Crystal; Case; Method; Remark; Reaction energy (each species adsorbed separately) [eV]
elementary step NH2NH* + * → NH2* + NH* on Ru(10-11); -; RPBE//rev-vdW-DF2; not checked against measurements; -1.75
reaction HCOOH* + O* → HCOO* + OH* on Mo(110) precovered with 6.2 O per nm²; simulation cell of 1.12 nm² in the surface plane; optB88-vdW//rev-vdW-DF2; "not checked against measurements; the layer rearranges into a higher form than its reference, and a lower one may exist"; -0.45